With PBE, we obtain for the (11-20) facet of Cr<sub>3</sub>Te<sub>2</sub>Se (P-6m2, no. 187) (thickness t = 7.6 Å) a workfunction of 4.21 eV. Measurements on TiSi2 (Fddd) find a work function of 3.95 eV. With rev-vdW-DF2, we obtain for the (001) facet of C49 TiSi<sub>2</sub> (thickness t = 12.5 Å) a workfunction of 4.72 eV. Calculations on the (100) facet of GaBi (P4/nmm, no. 129) (thickness t = 11.7 Å) with PBE yield a workfunction of 4.16 eV. Calculations on the (11-20) surface of HfWN2 (P-6m2) (7.4 Å film) with PBE yield a workfunction of 4.21 eV. Calculations on the (010) surface of Ti2SiGe (P-6m2) (3.5 Å film) with r2SCAN yield a workfunction of 4.53 eV. With PBEsol, we obtain for the (100) surface of In2AlSb3 (I-4m2) (6.8 Å film) (remark: doubtful) a workfunction of 4.65 eV. Calculations on the (001) surface of B20 MnSi (P213) (8.9 Å film) with WC yield a workfunction of 4.18 eV. In experiments on PtSi (Pnma), the work function is 5.4 eV (approximate mid-value of reported values). Calculations on the (001) facet of MnP-type PtSi (thickness t = 9.0 Å) with PBE yield a workfunction of 4.80 eV.